Calculated properties

We ran HSE06 hybrid DFT on PtNi (R3̄m) (remark: without LO-TO splitting) and found that its maximum zone-center phonon frequency (no LO-TO splitting) is 228 cm-1. When Sc₄Se₃O₄ (Amm2) is calculated with DFT (PBEsol) (remark: doubtful: the k-mesh, or the interpolation on it, may be too coarse), the calculated bandgap is 0.3 eV.